With DFT-HSE06, we obtain for a (001) slab of tolovkite (IrSbS) (d_slab = 15.1 Å) a specific surface energy of 1.3 J/m2.
With PET-OMAD-S (machine-learned potential), we obtain for the (11-20) surface of SrGe2 [R-3m] (6.2 Å film) a specific surface energy of 0.6 J/m2.
With DFT (LDA), we obtain for a (100) slab of tetragonal Al2ZnPtCa [No. 107] (d_slab = 10.3 Å) (remark: doubtful: it includes the strain energy of another functional's geometry) a specific surface energy of 1.5 J/m2.
With WC, we obtain for a (10-10) slab of trigonal Cu4PtCo [No. 164] (d_slab = 9.0 Å) (remark: doubtful: it includes the strain energy of another functional's geometry) a specific surface energy of 1.9 J/m2.